DFT results

Cd6SSe5 [P3m1], Te-for-Se substitution (Te_Se) (site 3 of 5), 1/15 substitution by WC (remark: doubtful: it includes the strain energy of another functional's geometry) → substitution energy E_sub 0.49 eV
MgGeP2 [Pna21], Ga substituting for Ge, 1 in 8 by GGA-PBE → substitution energy E_sub 0.32 eV
Mg4S3Te [P3m1], I substituting for Te, 1 in 4 by GGA-PBEsol → substitution energy E_sub 0.73 eV
C2Mo3N2Ti [P-3m1], Ge-for-C substitution (Ge_C), 1/8 substitution by r²SCAN (remark: doubtful: it includes the strain energy of another functional's geometry) → substitution energy E_sub 3.65 eV
Mo [Im-3m], Ni substituting for Mo, 1 in 32 by r²SCAN (remark: doubtful) → substitution energy E_sub 0.94 eV
theta-Al2O3 [C2/m], N-for-O substitution (N_O) (site 2 of 3), 1/18 substitution by GGA-PBEsol → substitution energy E_sub 5.12 eV
B20 CoGe [P2_13], As-for-Ge substitution (As_Ge), 1/16 substitution by PET-MAD-S 1.6 (machine-learned potential) → substitution energy E_sub 0.40 eV
CdMg5Te6 [C2], Al-for-Mg substitution (Al_Mg) (site 3 of 3), 1/15 substitution by GGA-PBE (remark: doubtful: it includes the strain energy of another functional's geometry) → substitution energy E_sub 1.32 eV
ordered Cd0.4Zn0.6O [R3m], Mg-for-Zn substitution (Mg_Zn) (site 1 of 3), 1/9 substitution by GGA-PBE → substitution energy E_sub -2.41 eV
CGeSn2 [Cm], B-for-Sn substitution (B_Sn) (next to 1 C), 1/18 substitution by RPBE (remark: doubtful: it includes the strain energy of another functional's geometry) → substitution energy E_sub 0.21 eV
MoSTe3V [P3m1], I-for-Te substitution (I_Te) (site 2 of 3), 1/12 substitution by r²SCAN (remark: doubtful: it includes the strain energy of another functional's geometry) → substitution energy E_sub 0.03 eV
NbWS4 [P-6m2], Ta substituting for Nb, 1 in 4 by DFT-LDA (remark: doubtful: it includes the strain energy of another functional's geometry) → substitution energy E_sub -0.07 eV
Al3PSb2 [I-4m2], Ge-for-P substitution (Ge_P), 1/5 substitution by GGA-PBEsol → substitution energy E_sub 1.44 eV
Ba3O9TaTi2 [P-3m1], N-for-O substitution (N_O) (next to 2 Ti), 1/18 substitution by SevenNet-l3i5 (machine-learned potential) → substitution energy E_sub 2.85 eV
Mo4S5Te3 [P3m1], Ta substituting for Mo (site 4 of 4), 1 in 16 by GGA-PBE (remark: doubtful: it includes the strain energy of another functional's geometry) → substitution energy E_sub 0.03 eV
Al2GaIn2P5 [Cm], Si-for-P substitution (Si_P) (site 3 of 5), 1/15 substitution by r²SCAN → substitution energy E_sub 2.09 eV